Computed values

WC-type NbN, +1% biaxial strain in the (0001) plane
functional: DFT-LDA
softest optical mode frequency at q = 0 (negative if unstable): 522.3 cm⁻¹

cubic PbTiO₃ (Pm3̄m)
functional: LAK
softest optical mode frequency at q = 0 (negative if unstable): -170.1 cm⁻¹

In₃Ga₂AlP₆ (C2), on the lattice of In3Ga2AlAs6
functional: DFT (PBEsol)
softest optical mode frequency at q = 0 (negative if unstable): 77.13 cm⁻¹

CTi₃O₈ (P3m1)
functional: GFN1-xTB (tight binding)
softest optical mode frequency at q = 0 (negative if unstable): -137.2 cm⁻¹

K2TiWO6 (P4/mmm)
functional: SevenNet-0 (machine-learned potential)
softest optical mode frequency at q = 0 (negative if unstable): -320.7 cm⁻¹

Pb₃Ge₂Si (P3m1)
functional: MACE-MPA-0 (machine-learned potential)
softest optical mode frequency at q = 0 (negative if unstable): 25.38 cm⁻¹

In₂AlAsSb₂ (P3m1), +1% biaxial strain in the (0001) plane
functional: PET-OMat-S (machine-learned potential)
softest optical mode frequency at q = 0 (negative if unstable): 34.07 cm⁻¹

cubic perovskite MgTiO₃
functional: DFT (PBE)
softest optical mode frequency at q = 0 (negative if unstable): -249.8 cm⁻¹
ε∞ (isotropic average): 6.416
polarization-averaged long-wavelength refractive index: 2.533
signed birefringence (nε − nω): 0.000
observed: MgTiO3 (geikielite (hexagonal), R-3): refractive index = 2.19 (mean index)